Computed values

rVV10 predicts that HfSiGeN4 (Cm, No. 8) (remark: doubtful: it includes the strain energy of another functional's geometry) has a formation energy referenced to the R3m phases of HfGe2N4 and HfSi2N4 of 18.49 meV atom⁻¹.